First-principles data

formula, space group, case, functional, remark, ²⁹Si principal hyperfine coupling constant (smallest in magnitude) [MHz], ²⁹Si A-tensor principal component of second-largest magnitude [MHz], largest-magnitude principal value of the ²⁹Si hyperfine tensor [MHz]
3C-silicon carbide, F-43m, "nickel substituting for silicon, 3C polytype, charge -1, spin 3/2, about Td symmetry, nucleus: Si with 4 C at 1.88 to 1.89 Å, 6.16 Å from the atom with the most spin, mean of 12 alike", HSE06, the isotropic part lacks core polarization, -0.20, -0.24, -0.69
silicon, -, "lithium–zinc defect pair (Li_i–Zn_Si), charge 0, spin 1/2, about C1 symmetry, nucleus: Si with 3 Si at 2.33 to 2.37 Å, 1 Zn at 2.45 Å and 1 Li at 2.65 Å, 3.85 Å from the atom with the most spin", HSE06, probably depends on the cell's size; the isotropic part lacks core polarization, -24.9, -26.0, -68.0